Relaxed structures from a DFT study of the aqueous cleavage of the Sc-N bond of ScCl2(H2O)-NHSc(OH)2(H2O) (a cluster model of ScN) by HF with H3O⁺; 3 further explicit waters, its parts already together

They can include metastable forms and fragments. Learned potentials proposed many of the starting structures.

The reactants' complex (2 Cl, 1 F, 17 H, 1 N, 8 O and 2 Sc atoms, charge +1, singlet), relaxed in B3LYP-D4 in a continuum of water:
31
pbc="F F F"
O -1.895 1.234 -1.723
Sc 0.054 1.823 -1.003
O 0.311 3.241 -2.26
O 1.961 2.055 0.048
N 0.852 -0.125 -1.456
Sc 0.922 -1.699 0.057
O -0.936 -1.157 1.015
Cl -0.342 -3.245 -1.376
Cl 3.202 -2.389 -0.431
F -0.348 0.739 2.646
O -0.867 2.387 0.843
O 1.706 -0.202 1.532
O -2.819 -1.133 -0.932
O 1.002 -3.163 1.751
H -2.296 0.355 -1.476
H 0.925 3.343 -3
H 2.106 1.318 0.69
H 2.147 2.884 0.517
H 1.814 0.007 -1.788
H -0.894 -0.421 1.688
H -1.746 -1.052 0.463
H -2.114 1.396 -2.654
H 0.34 -0.506 -2.258
H -0.689 1.767 1.635
H -1.812 2.604 0.852
H 0.967 0.2 2.1
H 2.404 -0.501 2.136
H -3.767 -1.333 -0.876
H -2.401 -1.9 -1.369
H 0.376 -3.06 2.487
H 1.837 -3.466 2.142

The products' complex (2 Cl, 1 F, 17 H, 1 N, 8 O and 2 Sc atoms, charge +1, singlet), relaxed in B3LYP-D4 in a continuum of water:
31
pbc="F F F"
O -0.391 -1.48 2.197
Sc 1.271 -1.162 0.795
O -0.268 -0.866 -0.749
O 0.981 -3.273 0.256
N 2.643 -0.796 -0.993
Sc -2.627 1.531 0.636
O 1.163 0.908 1.224
Cl -4.555 2.962 0.916
Cl -2.441 0.773 3.005
F -2.74 -0.311 0.014
O 2.731 -1.571 1.945
O -2.673 2.015 -1.532
O -0.285 1.183 -2.55
O -0.833 2.382 0.697
H -1.021 -0.762 2.441
H -1.202 -0.799 -0.438
H 1.66 -3.947 0.421
H 0.494 -3.55 -0.537
H 2.198 -0.277 -1.756
H 0.357 1.522 1.02
H 1.673 1.306 1.944
H -0.916 -2.294 2.135
H 3.474 -0.263 -0.723
H 3.617 -1.827 2.22
H -0.584 2.945 -0.051
H -2.858 2.928 -1.803
H -1.832 1.755 -1.989
H 0.41 1.85 -2.421
H -0.242 0.948 -3.491
H -0.184 -0.158 -1.433
H 2.982 -1.673 -1.398

An intermediate (2 Cl, 1 F, 17 H, 1 N, 8 O and 2 Sc atoms, charge +1, singlet), relaxed in B3LYP-D4 in a continuum of water:
31
pbc="F F F"
O -0.519 0.095 -2.74
Sc -0.625 1.113 -0.751
O 1.535 0.893 -0.857
O -2.8 1.186 -1.118
N -0.891 -0.769 0.283
Sc 0.536 -1.355 1.844
O -0.593 2.968 -1.972
Cl 1.376 -3.179 0.352
Cl -1.123 -2.68 3.135
F 2.072 -0.179 1.437
O -0.574 2.132 0.936
O 1.871 -1.934 3.558
O 1.684 -1.411 -2.325
O -0.219 0.44 2.88
H -1.326 -0.317 -3.086
H 1.819 0.173 -1.469
H -3.149 1.723 -1.849
H -3.344 0.383 -1.084
H -0.971 -1.531 -0.396
H -0.907 3.818 -1.626
H -0.796 2.963 -2.921
H 0.197 -0.586 -2.781
H -1.801 -0.733 0.754
H -0.377 3.065 1.094
H -0.374 1.187 2.21
H 1.695 -2.712 4.111
H 2.836 -1.861 3.484
H 2.326 -1.791 -2.944
H 1.618 -2.041 -1.575
H 1.868 0.598 0.032
H -1.043 0.343 3.382

The products' complex (2 Cl, 1 F, 17 H, 1 N, 8 O and 2 Sc atoms, charge +1, singlet), relaxed in B3LYP-D4 in a continuum of water:
31
pbc="F F F"
O -4.692 0.513 -0.094
Sc 1.492 -0.579 -0.354
O 0.126 -0.178 -1.736
O 0.045 -1.695 0.848
N 3.251 0.403 -1.445
Sc -2.796 1.097 0.898
O 1.326 1.048 0.781
Cl -3.579 3.424 0.544
Cl -3.71 0.832 3.167
F -2.374 -0.812 0.635
O 3.02 -1.541 0.969
O -1.774 1.356 -0.988
O 1.982 -2.431 -1.524
O -0.928 1.581 1.815
H -5.019 -0.398 -0.011
H -0.147 -0.788 -2.435
H 0.238 -1.869 1.782
H -0.903 -1.39 0.799
H 2.972 1.277 -1.901
H -0.835 1.521 2.777
H 1.908 1.82 0.78
H -5.474 1.088 -0.076
H 4.019 0.641 -0.811
H 3.128 -2.505 1.008
H -0.002 1.381 1.398
H -1.6 2.246 -1.329
H 3.1 -1.225 1.884
H 1.768 -2.462 -2.47
H 2.823 -2.905 -1.422
H -1.017 0.743 -1.313
H 3.651 -0.191 -2.176

The reactants' complex (2 Cl, 1 F, 17 H, 1 N, 8 O and 2 Sc atoms, charge +1, singlet), relaxed in B3LYP-D4 in a continuum of water:
31
pbc="F F F"
O 0.798 0.162 -2.452
Sc -0.71 0.904 -1.134
O -2.263 1.42 0.342
O -1.362 2.713 -2.231
N -0.754 -0.983 -0.05
Sc 0.306 -1.279 1.823
O 1.469 -1.484 3.733
Cl -0.392 -3.582 2.23
Cl -1.562 -0.105 2.992
F 2.744 -0.768 -1.295
O 0.682 1.963 -0.2
O 1.982 -2.02 0.685
O -2.19 0.049 -2.567
O 1.453 0.554 1.783
H 0.538 -0.451 -3.156
H -2.144 1.036 1.243
H -2.216 2.796 -2.684
H -1.156 3.59 -1.868
H -0.392 -1.691 -0.697
H 1.731 -0.693 4.233
H 1.25 -2.163 4.391
H 1.644 -0.235 -1.991
H -1.734 -1.24 0.108
H 1.417 2.395 -0.658
H 1.21 1.173 0.999
H 2.001 -2.961 0.455
H 2.314 -1.499 -0.145
H -2.2 -0.907 -2.737
H -2.398 0.476 -3.414
H -2.486 2.357 0.468
H 2.419 0.474 1.792
